1. Ni2GaTe3 [P-3m1]: r2SCAN+rVV10 real relative permittivity (n² − k²) at 633 nm -8.6, dielectric loss factor ε″ at 633 nm wavelength 22
2. WRu₃ intermetallic [Imm2, #44]: r²SCAN bulk modulus B 332 GPa